{"formula": "HfZrTi2V2Ru2", "sg": "P-4m2", "case": "on the lattice of HfZrTi2Mn2Ru2", "xc": "SevenNet-l3i5 (machine-learned potential)", "bulk modulus [GPa]": 193}
{"formula": "Ti4PbSiN2", "sg": "P2/m", "xc": "r²SCAN", "bulk modulus [GPa]": 157}
{"formula": "Ta9Ir", "sg": "C2/m", "xc": "PET-OMat-S (machine-learned potential)", "bulk modulus [GPa]": 203}
{"formula": "MnCo7", "sg": "P-6m2", "xc": "MACE-MPA-0 (machine-learned potential)", "bulk modulus [GPa]": 157}
{"formula": "AgCu2SbTe4", "sg": "I-42m", "xc": "GGA-PBEsol", "bulk modulus [GPa]": 54}
{"formula": "Ca7As3O2", "sg": "I4/mmm", "xc": "MACE-MPA-0 (machine-learned potential)", "bulk modulus [GPa]": 47}
{"formula": "Au2CuSn", "sg": "P4/mmm", "xc": "r²SCAN", "bulk modulus [GPa]": 120}
{"formula": "LaMnNP", "sg": "P4/nmm", "xc": "MACE-MPA-0 (machine-learned potential)", "bulk modulus [GPa]": 154}
{"formula": "Cd2LaNi", "sg": "Cmcm", "xc": "PET-OMat-S (machine-learned potential)", "bulk modulus [GPa]": 66}
{"formula": "ordered Sr0.5Ca0.5Sn2", "sg": "P2/m", "xc": "MACE-MPA-0 (machine-learned potential)", "bulk modulus [GPa]": 36}
{"formula": "Ba4Hf3O10", "sg": "I4/mmm", "xc": "MACE-MPA-0 (machine-learned potential)", "bulk modulus [GPa]": 135}
{"formula": "ScZr4TiGe4", "sg": "P4/m", "xc": "r²SCAN", "bulk modulus [GPa]": 127}
{"formula": "RbZn2I5", "sg": "C2", "xc": "SevenNet-l3i5 (machine-learned potential)", "bulk modulus [GPa]": 7}
{"formula": "ordered W0.25Mo0.75", "sg": "Fm-3m", "case": "5 GPa", "xc": "optB88-vdW", "bulk modulus [GPa]": 291}
{"formula": "Zr3As4", "sg": "I-43d", "xc": "PET-OMat-S (machine-learned potential)", "bulk modulus [GPa]": 111}
{"formula": "Ca7Sb3O2", "sg": "I4/mmm", "xc": "GGA-PBEsol", "bulk modulus [GPa]": 52}
{"formula": "NbCo2Al5", "sg": "I4/mmm", "xc": "PET-OMat-S (machine-learned potential)", "bulk modulus [GPa]": 136}
{"formula": "Al6P3AsSb2", "sg": "P3m1", "case": "in the Ga6P3AsSb2 lattice", "xc": "r²SCAN", "bulk modulus [GPa]": 76}
{"formula": "TiTaCo5Pt", "sg": "Pmm2", "xc": "r²SCAN", "bulk modulus [GPa]": 258}
{"formula": "MnZn", "sg": "P4/mmm", "xc": "MACE-MPA-0 (machine-learned potential)", "bulk modulus [GPa]": 104}
{"formula": "AgTl5", "sg": "I4/mcm", "xc": "GGA-PBEsol", "bulk modulus [GPa]": 38}
{"formula": "Zr2CuAl", "sg": "P4/mmm", "xc": "r²SCAN", "bulk modulus [GPa]": 114}
{"formula": "InHO", "sg": "P-1", "xc": "vdW-DF2", "bulk modulus [GPa]": 23}
{"formula": "BeCdGeO4", "sg": "I-4", "xc": "GGA-PBEsol", "bulk modulus [GPa]": 102}
{"formula": "MnPt4Cd3", "sg": "Pmmm", "xc": "GGA-PBEsol", "bulk modulus [GPa]": 173}
{"formula": "Rb2KCu3As2", "sg": "R-3m", "xc": "MACE-MPA-0 (machine-learned potential)", "bulk modulus [GPa]": 20}
{"formula": "Al4NP2As", "sg": "Pmm2", "xc": "GFN1-xTB (tight binding)", "bulk modulus [GPa]": 71}
{"formula": "Y4SeS2", "sg": "R-3m", "xc": "r²SCAN", "bulk modulus [GPa]": 77}
{"formula": "BeCd2SSe2", "sg": "Cm", "xc": "GGA-PBEsol", "bulk modulus [GPa]": 62}
{"formula": "MgZrCd", "sg": "P4/nmm", "xc": "HSE", "bulk modulus [GPa]": 63}
{"formula": "WRhNi2", "sg": "P4/mmm", "xc": "r²SCAN", "bulk modulus [GPa]": 278}
{"formula": "Sn2HgS3", "sg": "I4/mmm", "xc": "r²SCAN+rVV10", "bulk modulus [GPa]": 65}